Task: estimate the DFT-HSE06 result for Ni on C's site in C (Fd-3m) (charge -1, spin 3/2, about Td symmetry).
Answer: summed spin population Σρ(C) 1.55 electrons and summed spin population Σρ(Ni) 1.45 electrons

Q: What does r2SCAN on HSE06 geometries give for P on Si's site next to Sc on Si's site in 4H-SiC (P63mc) (4H polytype, charge +1, spin 1/2, on the quasi-cubic site of Si and the quasi-cubic site of Si, about C1 symmetry)?
A: The summed spin population Σρ(C) is 0.88 electrons, the summed spin population Σρ(P) is 0.00 electrons, the summed spin population Σρ(Sc) is 0.11 electrons and the summed spin population Σρ(Si) is 0.02 electrons.